{"compound": "amorphous SiO2 functionalized with Si-CH3 at 4.1 groups per nm²", "system": "etch step (*O)2Si(CH3)2 + HCl(g) → (*O)2SiCl(CH3) + CH4(g) (HCl replacing CH3), at the Si that starts bonded to O at 1.64, O at 1.65, C at 1.84 and C at 1.85 Å, whose 1.84 Å bond breaks, 1.45 nm² cell", "method": "RPBE//r2SCAN+rVV10", "remark": "r2SCAN+rVV10 missed its lab check on barriers; may include the release of crowding strain; one patch of a glass that a learned potential made; one site of one small amorphous model", "activation energy from the adsorbed state [eV]": 2.04, "transition-state energy relative to the separated reactants [eV]": 2.01, "reverse barrier from the adsorbed products [eV]": 3.27}
{"compound": "the third intermediate in the aqueous cleavage of the Si-O bond of SiF3-OAs(OH)2 (a cluster model of arsenic-doped oxide) by H3PO4", "system": "3 further explicit waters, etchant at 1 mol/L, associative path; at this point: adduct", "method": "ωB97M-V/SMD//B3LYP-D4", "Wiberg bond order between the central Si and the leaving O": 0.42, "IAO charge on the central Si atom [e]": 1.96, "IAO atomic charge on the departing O atom [e]": -0.76}
{"compound": "amorphous form of InGaZnO4", "system": "Ga atom (bonded to 4 O; 3.87 Å from the defect) at an O vacancy holding one H (charge +1; as H on metal; the missing O was bonded to 1 In, 2 Ga and 1 Zn; nearest metals Ga at 1.8 Å, Zn at 2.1 Å, In at 2.3 Å, Ga at 2.3 Å and Ga at 3.4 Å)", "method": "r²SCAN", "remark": "such values missed their lab check; a learned potential made the glass", "quadrupole interaction constant C_Q of the ⁷¹Ga nucleus [MHz]": 27.6, "quadrupole asymmetry parameter η": 0.49}
{"compound": "GaN (hexagonal, P63mc) with 2.78% Si occupancy on the N site (1.2×10²¹ cm⁻³)", "system": "periodic array of neutral dopants, at the undoped r2SCAN lattice, no spin-orbit coupling", "method": "r²SCAN", "remark": "not checked against measurements", "band velocity relative to the undoped band's (corrected for the array's band folding, valence band, at the level that one hole per dopant would reach)": 0.96, "surviving spectral weight of the unfolded band (VB, at the energy for 1 hole/dopant) [%]": 68, "share of the band on Si (valence band, at the level that one hole per dopant would reach) [%]": 0.3, "share of the band on the replaced atom before doping (valence band, at the level that one hole per dopant would reach) [%]": 2.1}